Crystal, Space group, System, Theory, Result
Zn2Pu, #227, -, DFT (PBEsol), net moment 1.80 μB per atom
Ni3Ga, I4/mmm, -0.75% uniaxial strain along [110], DFT (r2SCAN), volume 11.0 Å³ per atom
Mg2GeO4, #139, at a pressure of 16 GPa, DFT (r2SCAN), hole mass (harmonic mean over directions) 1.193 m_e
C9H3BCl4F2N2, #2, at a pressure of 1.5 GPa, HISS, calculated smallest direct gap 2.240 eV